compound  symmetry  theory  result
Fe2RhPd  P4/mmm  DFT-r2SCAN  Pd quadrupolar coupling constant C_Q (absolute value) 10.9 MHz; highest-frequency Pd NQR line 3.27 MHz
2H-LaBr2  -  r2SCAN+rVV10  Br quadrupolar coupling constant C_Q (absolute value) 4.02 MHz; highest-frequency Br NQR line 2.01 MHz
Sr2Ti2As2OF2  I4/mmm  DFT-r2SCAN  Ti quadrupolar coupling constant C_Q (absolute value) 37.8 MHz; highest-frequency Ti NQR line 8.09 MHz; zz component of the As electric-field-gradient tensor in its principal axis system -4.83 ×10²¹ V/m²; asymmetry parameter of the electric field gradient at As 0.00; As quadrupolar coupling constant C_Q (absolute value) 36.3 MHz; highest-frequency As NQR line 18.2 MHz
C16H15ClN2OS  P-1  r2SCAN+rVV10  S quadrupolar coupling constant C_Q (absolute value) 34.3 MHz; highest-frequency S NQR line 18.7 MHz; zz component of the Cl electric-field-gradient tensor in its principal axis system 35.3 ×10²¹ V/m²; asymmetry parameter of the electric field gradient at Cl 0.11; Cl quadrupolar coupling constant C_Q (absolute value) 69.7 MHz; highest-frequency Cl NQR line 34.9 MHz